First-principles data

We ran r2SCAN on the (10-10) surface of rhombohedral Ni3Se2 (R32) (8.6 Å film) and found that its surface energy γ is 0.95 J/m².

When tetragonal Pd5Ni(110) surface (P4/mmm) (3.8 Å film) is calculated with HISS (remark: doubtful), the D(E) averaged from about 0.2 eV below to about 0.2 eV above EF is 0.192 states/eV per atom and the DOS spin polarization near EF is -24.37 %.

When the (101) surface of Rb2Hg2SnI4 (I4/mmm) (18.8 Å film) is calculated with PBEsol, the surface energy γ is 0.09 J/m².

We ran HISS on tetragonal SrB2C2 (I4/mcm) and found that its theoretical direct gap Eg,dir is 1.891 eV and its directionally averaged hole effective mass (harmonic mean) is 0.511 m₀.